{"compound": "post-perovskite NaCoF3", "system": "(110)-oriented surface, 8.5 Å film", "method": "r2SCAN+rVV10", "total magnetic moment per atom [Bohr magnetons per atom]": 0.60}
{"compound": "Pd7ZnAs2Te2", "space_group": "C2/m, monoclinic", "system": "Ni-on-Pd substitution (Ni_Pd) (6-fold site), 1 in 28", "method": "r²SCAN", "cell parameter a [Å]": 5.552, "b-axis lattice constant [Å]": 5.554, "c lattice constant [Å]": 14.80, "⟨d_NN⟩ (dopant site, 6-fold coordination) [Å]": 2.602, "relative change in mean atomic volume [%]": -0.748}